When MgRuCoSi (magnesium ruthenium cobalt silicide) (F-43m) is calculated with PET-OMat-S (machine-learned potential), the polycrystalline longitudinal elastic wave velocity vl is 6.464 km s⁻¹, the transverse wave speed cT in a polycrystalline solid is 3.523 km s⁻¹ and the θD from the mean sound velocity is 502.8 K.

We ran PET-MAD-S 1.6+D3(BJ) (machine-learned potential) on As2GaIn6PSb4 (Cm) and found that its polycrystalline longitudinal elastic wave velocity vl is 3.835 km s⁻¹, its transverse wave speed cT in a polycrystalline solid is 2.073 km s⁻¹ and its θD from the mean sound velocity is 221.4 K.

We ran PBEsol on intermetallic CoPt (P4/nmm) and found that its polycrystalline longitudinal elastic wave velocity vl is 5.016 km s⁻¹, its transverse wave speed cT in a polycrystalline solid is 2.656 km s⁻¹ and its θD from the mean sound velocity is 376.8 K.

We ran PBEsol on Al2GaInP3Sb (Pm) and found that its polycrystalline longitudinal elastic wave velocity vl is 5.438 km s⁻¹, its transverse wave speed cT in a polycrystalline solid is 3.025 km s⁻¹ and its θD from the mean sound velocity is 349.8 K.

When Hf2Zr4Si3 (hafnium zirconium silicide) (Amm2) is calculated with HSE06, the polycrystalline longitudinal elastic wave velocity vl is 5.830 km s⁻¹, the transverse wave speed cT in a polycrystalline solid is 3.433 km s⁻¹ and the θD from the mean sound velocity is 421.6 K.

When Al2AsGa2PSb2 (Pmm2) is calculated with PET-OMat-S (machine-learned potential), the polycrystalline longitudinal elastic wave velocity vl is 4.825 km s⁻¹, the transverse wave speed cT in a polycrystalline solid is 2.787 km s⁻¹ and the θD from the mean sound velocity is 310.9 K.

We ran PBEsol on CrMo2C2 (C2/m) and found that its polycrystalline longitudinal elastic wave velocity vl is 7.201 km s⁻¹, its transverse wave speed cT in a polycrystalline solid is 3.641 km s⁻¹ and its θD from the mean sound velocity is 551.9 K.

When intermetallic Fe2Al (I4/mmm) is calculated with PBEsol (remark: doubtful: it relaxed to a cell whose proportions differ from the given one's by over 8%), the polycrystalline longitudinal elastic wave velocity vl is 6.053 km s⁻¹, the transverse wave speed cT in a polycrystalline solid is 3.416 km s⁻¹ and the θD from the mean sound velocity is 499.9 K.

When NaLi2Rh3S6 (sodium lithium rhodium sulfide) (R-3) is calculated with PBEsol, the polycrystalline longitudinal elastic wave velocity vl is 5.201 km s⁻¹, the transverse wave speed cT in a polycrystalline solid is 2.859 km s⁻¹ and the θD from the mean sound velocity is 374.9 K.

When Mn2NPY (Cmcm) is calculated with PBEsol (remark: doubtful: it relaxed to a cell whose proportions differ from the given one's by over 8%), the polycrystalline longitudinal elastic wave velocity vl is 7.168 km s⁻¹, the transverse wave speed cT in a polycrystalline solid is 3.812 km s⁻¹ and the θD from the mean sound velocity is 550.0 K.

When Hf6In2N (Fm-3m) is calculated with PET-OMat-S (machine-learned potential), the polycrystalline longitudinal elastic wave velocity vl is 3.781 km s⁻¹, the transverse wave speed cT in a polycrystalline solid is 1.778 km s⁻¹ and the θD from the mean sound velocity is 220.8 K.

When As6BrCa4ClO24Pb6 (P-3) is calculated with PBEsol, the polycrystalline longitudinal elastic wave velocity vl is 4.067 km s⁻¹, the transverse wave speed cT in a polycrystalline solid is 2.119 km s⁻¹ and the θD from the mean sound velocity is 284.2 K.

We ran MACE-MPA-0 (machine-learned potential) on MnTiF6 (manganese titanium fluoride) (Fm-3m) and found that its polycrystalline longitudinal elastic wave velocity vl is 6.709 km s⁻¹, its transverse wave speed cT in a polycrystalline solid is 3.099 km s⁻¹ and its θD from the mean sound velocity is 409.7 K.

When Al7AsP4Sb2 (P1) is calculated with r2SCAN, the polycrystalline longitudinal elastic wave velocity vl is 6.473 km s⁻¹, the transverse wave speed cT in a polycrystalline solid is 3.704 km s⁻¹ and the θD from the mean sound velocity is 430.4 K.

We ran HSE06 on intermetallic TiTa5NiPt (Pmm2) and found that its polycrystalline longitudinal elastic wave velocity vl is 4.946 km s⁻¹, its transverse wave speed cT in a polycrystalline solid is 2.735 km s⁻¹ and its θD from the mean sound velocity is 356.6 K.

We ran PBEsol on double perovskite Ba2INaO6 and found that its polycrystalline longitudinal elastic wave velocity vl is 5.094 km s⁻¹, its transverse wave speed cT in a polycrystalline solid is 2.945 km s⁻¹ and its θD from the mean sound velocity is 397.6 K.